compound; space group; functional; remark; ΔEf [eV atom⁻¹]; experiment
Al₄Ti₃Ru; P4/mmm; TM; -; -0.4; -
NbGeSi₂O₈; Pm; PBEsol; -; -2.5; -
TlLiNaPO₄; I4̄; PBEsol; -; -2.0; -
C₁₄H₁₂N₂Se₄; P1̄; r2SCAN; doubtful: it includes the strain energy of another functional's geometry; 0.0; -
AlFe₈Ti₃; P3m1; MACE-MPA-0 (machine-learned potential); -; -0.3; -
Sc3SiCP2N; Pm; MACE-MPA-0 (machine-learned potential); -; -0.9; -
BiNa₂CsSe₄; I4̄2m; vdW-DF-cx; -; -0.8; -
Mg2Co2Si; P4/mbm; PBEsol; -; -0.2; -
CoIr₄Ta₃; P4/mmm; PBEsol; -; -0.4; -
GaAsO₄; P2₁/c; SevenNet-l3i5 (machine-learned potential); -; -1.4; GaAsO4 (P3121): formation enthalpy -240.6 kcal/mol (298 K)
LaBi2; Cmce; PBEsol; -; -0.8; -
AgRh₆Cr; P4/mmm; r2SCAN; -; 0.0; -
AlCu₄Rh₂; C2/m; r2SCAN; doubtful: it includes the strain energy of another functional's geometry; -0.2; -
Al3As2Se; P-3m1; MS-B86bl; -; -0.4; -
RhLaH₆; R3̄m; PBEsol; -; -0.5; -
Cs2PbHgCl6; Fm-3m; MS2; doubtful: it includes the strain energy of another functional's geometry; -1.4; -
ZnNi₄O₈; R3̄m; WC; doubtful: it includes the strain energy of another functional's geometry; -0.9; -
Cu₂BeSiTe₄; I4̄2m; r2SCAN; -; -0.2; -
Hf4Si5Ge3; Cm; HSE06; -; -0.5; -
Mg3InHf4Co6; Pm; PET-OMat-S (machine-learned potential); -; -0.1; -
SnHf₄BN₄; I4/m; PBEsol; -; -1.2; -
SnSO₃; P2₁/m; TPSS; -; -1.2; -
Al₃B₃Sb₄As₂; P3m1; HSE06; doubtful: it includes the strain energy of another functional's geometry; 0.1; -
Ga₂ZnIr₂Co₂Ni; P4mm; MACE-MPA-0 (machine-learned potential); -; -0.2; -